Q: What does r2SCAN+rVV10 give for W3MoSe6Te2 (space group Pmm2, orthorhombic) (remark: doubtful: it includes the strain energy of another functional's geometry)?
A: The ΔE_f is -0.50 eV/atom.

Task: estimate the r2SCAN+SOC result for LaAuZn (space group Pnma, orthorhombic) (remark: doubtful: it includes the strain energy of another functional's geometry).
Answer: ΔE_f -0.75 eV/atom

Task: estimate the r²SCAN result for MgZn2SSe2 (space group P3m1, trigonal).
Answer: ΔE_f -0.88 eV/atom

Task: estimate the TPSS result for In2Al5P4As3 (space group R3m, rhombohedral) (remark: doubtful: it includes the strain energy of another functional's geometry).
Answer: ΔE_f -0.43 eV/atom

Q: What does MACE-MPA-0 (machine-learned potential) give for FePt2Pd6 (space group C2/m)?
A: The ΔE_f is -0.07 eV/atom.

Q: What does r²SCAN give for Co3AgAu3 (space group I4mm, tetragonal) (remark: doubtful: it includes the strain energy of another functional's geometry)?
A: The ΔE_f is 0.07 eV/atom.

Q: What does GGA-PBEsol give for sodium ferrite (space group P2/c, monoclinic)?
A: The ΔE_f is -1.40 eV/atom.
In the lab, Na2Fe2O4 (phase not stated) shows a formation enthalpy of -1330.5 kJ/mol (298 K).

Q: What does SevenNet-l3i5 (machine-learned potential) give for TaCoNi2 (space group Amm2, orthorhombic)?
A: The ΔE_f is -0.35 eV/atom.

Task: estimate the MACE-MPA-0 (machine-learned potential) result for CoAuAg4Sn6 (space group P-3m1, trigonal).
Answer: ΔE_f 0.00 eV/atom

Q: What does r2SCAN+rVV10 give for Sb4SeS2 (space group R-3m, rhombohedral)?
A: The ΔE_f is -0.18 eV/atom.

Task: estimate the optB88-vdW result for SrZrTi2O7 (space group C2, monoclinic).
Answer: ΔE_f -3.52 eV/atom

Q: What does SevenNet-l3i5 (machine-learned potential) give for LaNi2In (space group R-3m, rhombohedral)?
A: The ΔE_f is -0.38 eV/atom.

Q: What does MS0 give for YFeGa (space group P4/nmm, tetragonal) (remark: doubtful: a missing or small moment may come from starting with too little spin, or none)?
A: The ΔE_f is -0.35 eV/atom.

Q: What does mBEEF give for GeS (space group Pmma) (remark: doubtful: it includes the strain energy of another functional's geometry)?
A: The ΔE_f is -0.29 eV/atom.
Experimentally, GeS (Pnma) has a formation enthalpy of -69 kJ/mol (298 K).

Task: estimate the GGA-PBEsol result for Zr2Cu3AgSn4 (space group C222, orthorhombic).
Answer: ΔE_f -0.06 eV/atom

Task: estimate the WC result for In2TiF6 (space group C2/m, monoclinic).
Answer: ΔE_f -2.73 eV/atom

Q: What does PET-OMat-S (machine-learned potential) give for Hf3TiCu6 (space group Amm2, orthorhombic)?
A: The ΔE_f is -0.11 eV/atom.

Task: estimate the r²SCAN result for CaPdAu (space group Imma) (remark: doubtful: it includes the strain energy of another functional's geometry).
Answer: ΔE_f -0.75 eV/atom

Q: What does MACE-MPA-0 (machine-learned potential) give for Ba4Al2Ge2AsP (space group Pm, monoclinic) (remark: doubtful: it relaxed to a cell whose proportions differ from the given one's by over 8%)?
A: The ΔE_f is -0.70 eV/atom.

Task: estimate the DFT-LDA result for Sc4PdAu2Ga (space group R-3m, rhombohedral) (remark: doubtful: it includes the strain energy of another functional's geometry).
Answer: ΔE_f -0.82 eV/atom

Task: estimate the GGA-PBEsol result for HfSn2SiO8 (space group Immm, orthorhombic).
Answer: ΔE_f -2.34 eV/atom

Task: estimate the HSE result for Pd5Ag2Sb (space group I4/mmm, tetragonal) (remark: doubtful: it includes the strain energy of another functional's geometry).
Answer: ΔE_f -0.37 eV/atom

Task: estimate the GGA-PBEsol result for PbCd4Se5 (space group I-4).
Answer: ΔE_f -0.49 eV/atom

Task: estimate the r²SCAN result for La4NiO8 (space group Cmmm, orthorhombic).
Answer: ΔE_f -3.11 eV/atom